Within DFT-PBE, a (110)-oriented surface of Hf2RuNi intermetallic (P4/mmm) (6.8 Å thick) is found to have a density of states within about 0.2 eV of the Fermi energy of 0.760 states/eV per atom.